First-principles data

formula, system, theory, remark, result
Si-terminated (112) slab of tetragonal MoSi₂ with Ga substituted at one Si site 2.5 Å below the surface, -, r²SCAN+rVV10 on rescaled rev-vdW-DF2 geometries, the same calculation in rev-vdW-DF2 missed its lab check on pure metals, "ΔE_sub (Ga from GaH₃(g) − 3/2 H₂(g), Si to Si(s)) -0.92 eV; segregation energy ΔE_seg referenced to a like site 4.4 Å beneath the surface (negative values favour this site) 0.06 eV"
two-atom system of uncharged As and Ag in free space, "different orbitals for different spins, lowest state found", scalar-relativistic r²SCAN, the basis may hold a barely bound electron too tightly, ⟨S^2⟩ at 0.35 Å separation 1.00
the gas-phase dissociative ionization e⁻ + FeCl(CO)2 → FeCl(CO) + CO⁺ + 2 e⁻, -, PBE0-D3(BJ)//ωB97X-D3(BJ), not checked against measurements; a ground state's spin is unsure, thermodynamic threshold energy at 0 K 14.82 eV
"Si(nPr)Cl3 adsorbed on hydroxylated monoclinic HfO2(-111), with 2.3 terminal OH and 2.3 bridging OH per nm²", "molecular adsorbate, areal density 0.76 nm⁻²", r²SCAN+rVV10, "not checked against measurements; at best metastable, as a reacted form is lower in r2SCAN+rVV10", adsorption energy E_ads (negative = exothermic) -1.42 eV
gaseous Zn(NH2), name: amidozinc, binary-encounter-Bethe (BEB) theory on Hartree-Fock orbitals with an ωB97M-V threshold, not checked against measurements, peak total electron-impact ionisation cross-section 5.83 Å²; electron ionization (EI) cross-section peak energy 76 eV
CpH adsorbed on Mo/N-terminated β-Mo2N(001), -, r²SCAN+rVV10//rev-vdW-DF2, the same calculation in rev-vdW-DF2 missed its lab check on binding energies, harmonic Gibbs free energy of adsorption at 10 Pa and 200 °C -1.61 eV; harmonic Gibbs free energy of adsorption at 10 Pa and 300 °C -1.32 eV; harmonic Gibbs free energy of adsorption at 10 Pa and 400 °C -1.03 eV
clean silicon (001) 2×1 surface with SB steps of the rebonded type, "reaction NH3(g) → NH2* + H* (dissociative adsorption) at two neighbouring rebonded atoms at a step's foot (bare Si and bare Si), 4.73 nm² surface cell", r²SCAN+rVV10, "other bonds change too; the steps were kept buckled, though a level form with spins is lower in some methods", "ΔE_ZPE of adsorption, prior to reaction 0.15 eV; ZPE contribution to the overall reaction energy, from the separated reactants to the product 0.00 eV"
amorphous InGaZnO4, "O atom (bonded to 1 In, 1 Ga and 1 Zn; 3.42 Å from the defect) at interstitial H (charge -1; as a hydroxyl; nearest metals Zn at 2.2 Å, Zn at 2.3 Å, Ga at 2.4 Å, In at 2.7 Å and In at 3.0 Å)", r2SCAN, "not checked against measurements; a learned potential made the glass; it may ionize in a larger cell; metals trap two of the electrons, and in HSE06 such forms are almost never as stable as charge +1; includes a lasting rearrangement of the glass; without the cell's charged background, about 0.2 eV higher per unit of positive charge; with the core hole its sign may differ", O 1s XPS binding energy shift (initial-state approximation) referenced to the mean of all O sites in the defect-free film -0.22 eV; initial-state chemical shift of the O 1s XPS binding energy from the same atom's defect-free value -0.05 eV